Calculations on ordered Si₀.₅Ge₀.₅ [C2/m, No. 12] with vdW-DF3-opt2 yield a calculated VBM–CBM gap of 0.5 eV. As measured, Si0.5Ge0.5 (alloy, amorphous) has an optical gap of 1.45 eV (film, hydrogenated a-Si,Ge:H, about 50 at.% Ge, glow discharge, Tauc plot).